Calculated properties

At the r2SCAN+rVV10 level, Bi2Mg9Te6 [I213] shows an energy of formation of -0.68 eV per atom.

At the r2SCAN level, the (21-31) surface of LuScVFe3 [R3m] shows a surface energy of 2.02 J/m².

At the r2SCAN level, the (331) surface of ScCuSn [F-43m] shows a surface energy of 1.65 J/m².

According to r2SCAN, MnCoAl [Cmcm] has a volume of 12.3 Å³ per atom.

At the r2SCAN+rVV10 level, IrO3(NO2)2 [P42/mnm] shows a calculated band gap of 0.00 eV.

According to r2SCAN, SrMo2O6 [P-1] has an energy of formation of -2.51 eV per atom.

At the r2SCAN+rVV10 level, BiTeF [P3m1] shows an energy of formation of -1.24 eV per atom.

According to r2SCAN+rVV10, MgGe2Se5 [I4/mmm] has a net moment of 0.00 μB per atom.

At the PBEsol level, CrMn3Al2B4 [Pmm2] shows a shear modulus of 170 GPa and a Young's modulus of 413 GPa.

At the r2SCAN+rVV10 level, WSe5 [P1] shows an energy of formation of -0.27 eV per atom.

According to r2SCAN, AuTaO4 [P42/mcm] has a net moment of 0.00 μB per atom.

At the r2SCAN+rVV10 level, KZnSb [P63/mmc] shows a bulk modulus of 30 GPa.